Relaxed structures from a DFT study of Ru(C2H5)Cp(CO)2 adsorbed on Ru(0001) precovered with 7.5 NH per nm²

They can include metastable forms and reference structures, such as a clean host or a free molecule. Learned potentials proposed many of the starting structures, and made any amorphous part.

A slab (C9H22N12O2Ru101), relaxed in rev-vdW-DF2 with the first 50 atoms held:
146
Lattice="13.5531 0 0 -6.7765 11.7373 0 0 0 27.5" pbc="T T F"
Ru 0 1.565 6
Ru 2.711 1.565 6
Ru 5.421 1.565 6
Ru 8.132 1.565 6
Ru 10.842 1.565 6
Ru -1.355 3.912 6
Ru 1.355 3.912 6
Ru 4.066 3.912 6
Ru 6.777 3.912 6
Ru 9.487 3.912 6
Ru -2.711 6.26 6
Ru 0 6.26 6
Ru 2.711 6.26 6
Ru 5.421 6.26 6
Ru 8.132 6.26 6
Ru -4.066 8.607 6
Ru -1.355 8.607 6
Ru 1.355 8.607 6
Ru 4.066 8.607 6
Ru 6.776 8.607 6
Ru -5.421 10.955 6
Ru -2.711 10.955 6
Ru 0 10.955 6
Ru 2.711 10.955 6
Ru 5.421 10.955 6
Ru 1.355 0.782 8.138
Ru 4.066 0.782 8.138
Ru 6.777 0.782 8.138
Ru 9.487 0.782 8.138
Ru 12.198 0.782 8.138
Ru 0 3.13 8.138
Ru 2.711 3.13 8.138
Ru 5.421 3.13 8.138
Ru 8.132 3.13 8.138
Ru 10.843 3.13 8.138
Ru -1.355 5.477 8.138
Ru 1.355 5.477 8.138
Ru 4.066 5.477 8.138
Ru 6.777 5.477 8.138
Ru 9.487 5.477 8.138
Ru -2.711 7.825 8.138
Ru 0 7.825 8.138
Ru 2.711 7.825 8.138
Ru 5.421 7.825 8.138
Ru 8.132 7.825 8.138
Ru -4.066 10.172 8.138
Ru -1.355 10.172 8.138
Ru 1.355 10.172 8.138
Ru 4.066 10.172 8.138
Ru 6.777 10.172 8.138
Ru 0.026 1.57 10.218
Ru 2.716 1.572 10.248
Ru 8.118 1.572 10.22
Ru -1.339 3.878 10.241
Ru 4.075 3.917 10.25
Ru 9.49 3.904 10.24
Ru -4.08 8.607 10.233
Ru 1.382 8.606 10.234
Ru 4.064 8.577 10.229
Ru -2.717 10.955 10.236
Ru 0.01 10.954 10.249
Ru 5.435 1.575 10.276
Ru 10.841 1.584 10.315
Ru 1.348 3.896 10.304
Ru 6.782 3.895 10.284
Ru 0.014 6.249 10.283
Ru -2.692 6.263 10.276
Ru 2.723 6.269 10.29
Ru 5.421 6.277 10.281
Ru 8.137 6.287 10.262
Ru -1.358 8.615 10.314
Ru 6.769 8.593 10.252
Ru 2.689 10.944 10.311
Ru -5.406 10.951 10.279
Ru 5.416 10.953 10.277
Ru 1.322 0.754 12.337
Ru 4.052 0.792 12.339
Ru 1.425 5.427 12.342
Ru 6.798 5.495 12.328
Ru 9.446 5.466 12.327
Ru 8.142 3.139 12.427
Ru 5.373 3.154 12.44
Ru 4.035 5.429 12.388
Ru 2.717 7.804 12.44
Ru 5.419 7.809 12.449
Ru 8.161 7.785 12.447
Ru 6.815 10.154 12.365
Ru 12.14 0.713 12.456
Ru 6.787 0.807 12.453
Ru 9.549 0.753 12.492
Ru 0.003 3.111 12.461
Ru 2.711 3.096 12.505
Ru 10.837 3.195 12.48
Ru -1.323 5.531 12.471
Ru -2.646 7.767 12.464
Ru -0.046 7.766 12.47
Ru 1.309 10.144 12.454
Ru -4.063 10.202 12.455
Ru -1.369 10.231 12.47
Ru 4.056 10.248 12.453
N 0.001 1.461 13.634
N 4.066 8.626 13.649
N 8.133 1.6 13.672
N -1.301 3.956 13.699
N 9.422 4.023 13.688
N 1.336 8.531 13.672
N -4.023 8.567 13.656
N 6.8 8.596 13.653
N -0.002 10.979 13.702
N -2.761 11.063 13.683
N -1.35 7.026 13.804
N 4.077 11.724 13.809
C 5.56 4.558 13.991
C 2.765 2.324 14.323
O 6.527 5.206 14.465
H 0.075 1.434 14.658
H 8.122 1.625 14.698
H -1.331 3.957 14.727
H 9.383 4.019 14.714
H -4.023 8.592 14.683
H 1.343 8.567 14.7
H 6.816 8.582 14.68
H 4.061 8.735 14.671
H -0.009 11.007 14.73
H -2.771 11.112 14.71
H 1.458 6.034 14.792
H -1.356 7.026 14.83
H 4.108 11.724 14.835
H 5.387 1.791 14.889
Ru 3.853 4.054 14.873
O 2.363 1.511 15.113
H 3.965 6.949 15.281
C 2.186 5.59 15.476
C 5.091 2.426 15.735
C 3.496 6.098 15.761
H 7.003 3.467 15.985
H 1.122 3.773 16.243
H 4.377 1.855 16.344
C 1.992 4.426 16.271
C 6.31 2.826 16.55
C 4.109 5.251 16.729
H 6.866 1.919 16.861
C 3.174 4.199 17.024
H 5.094 5.389 17.163
H 6.05 3.359 17.478
H 3.337 3.375 17.713
